First-principles data

With SevenNet-0 (machine-learned potential), we obtain for CaCuO2 [P21/m] (at 4 GPa) an atomic volume of 12.3 Å³/atom.
With PBEsol, we obtain for IrNi3Ge2Si2 [Pm, no. 6] an atomic volume of 13.1 Å³/atom.
With r²SCAN, we obtain for Mg3Zn4S5Se2 [R3m, no. 160] an atomic volume of 21.7 Å³/atom.
Calculations on Co4Ni3Ga [I4/mmm] (+0.5% biaxial strain in the (001) plane) with PET-OMat-S (machine-learned potential) yield an atomic volume of 11.2 Å³/atom.